First-principles data

We ran DFT (PBEsol) on MgHgO2 in R-3m and found that its softest optical mode frequency at q = 0 (negative if unstable) is 128.5 1/cm, its average electronic part of the relative permittivity is 5.399, its long-wavelength index of refraction (isotropic average) is 2.324 and its Δn (n$_e$ − n$_o$) is 0.318.
When ScSbSe in I4/mmm is calculated with DFT (PBEsol), the softest optical mode frequency at q = 0 (negative if unstable) is 33.36 1/cm.
When MnAl3 in Pm-3m (at 12 GPa) is calculated with DFT (PBEsol), the softest optical mode frequency at q = 0 (negative if unstable) is 245.1 1/cm.
We ran r2SCAN meta-GGA on tetragonal ZnAg$_2$Au in P4/mmm, no. 123 (same cell size and shape as AuCu$_2$Zn) and found that its softest optical mode frequency at q = 0 (negative if unstable) is 131.2 1/cm.
We ran r2SCAN meta-GGA on monoclinic Zn$_2$CdSSe$_2$ in Cm, no. 8 (uniaxial strain ε = +2% along [100]) and found that its softest optical mode frequency at q = 0 (negative if unstable) is 54.57 1/cm, its average electronic part of the relative permittivity is 6.182 and its long-wavelength index of refraction (isotropic average) is 2.486.
We ran PET-OMat-S (machine-learned potential) on NbTaMo4 in Cmmm (+4.5% shear strain between [100] and [001]) and found that its softest optical mode frequency at q = 0 (negative if unstable) is 150.8 1/cm.
We ran PET-OMat-S (machine-learned potential) on orthorhombic Zn$_2$Pt$_4$ScYSr$_2$ in C222, no. 21 and found that its softest optical mode frequency at q = 0 (negative if unstable) is 46.25 1/cm.
We ran DFT (PBEsol) on trigonal Zn$_2$Pt$_2$YSr in P-3m1, no. 164 and found that its softest optical mode frequency at q = 0 (negative if unstable) is 67.01 1/cm.
When rhombohedral Pb$_7$S$_5$SeTe in R3m, no. 160 is calculated with r2SCAN meta-GGA, the softest optical mode frequency at q = 0 (negative if unstable) is 11.70 1/cm.
We ran r2SCAN meta-GGA on rhombohedral H$_4$PbNCl$_3$ in R3, no. 146 (+1.12% shear, axes [1-100] and [0001]) and found that its softest optical mode frequency at q = 0 (negative if unstable) is 59.46 1/cm, its average electronic part of the relative permittivity is 3.275 and its long-wavelength index of refraction (isotropic average) is 1.810.
We ran HSE06 hybrid DFT on tetragonal LiPtTi$_4$ in P4/mmm, no. 123 (remark: doubtful: it relaxed to a cell whose proportions differ from the given one's by over 8%) and found that its softest optical mode frequency at q = 0 (negative if unstable) is 82.72 1/cm.
When trigonal AlGa$_2$BP$_4$ in P3m1, no. 156 is calculated with PET-MAD-S 1.6 (machine-learned potential), the softest optical mode frequency at q = 0 (negative if unstable) is 77.46 1/cm.
When rhombohedral Pb$_2$S$_3$ in R-3m, no. 166 is calculated with rVV10, the softest optical mode frequency at q = 0 (negative if unstable) is 37.55 1/cm.
When monoclinic Au$_2$Ge$_2$BiSb in Pm, no. 6 is calculated with HSE06 hybrid DFT (remark: doubtful: it relaxed to a cell whose proportions differ from the given one's by over 8%), the softest optical mode frequency at q = 0 (negative if unstable) is 36.62 1/cm.
We ran SG4 on cubic AlSc$_2$Mg in Fm-3m, no. 225 and found that its softest optical mode frequency at q = 0 (negative if unstable) is 211.9 1/cm.
When La3YSc2Se3S3 in Cm is calculated with r2SCAN meta-GGA, the softest optical mode frequency at q = 0 (negative if unstable) is 84.92 1/cm.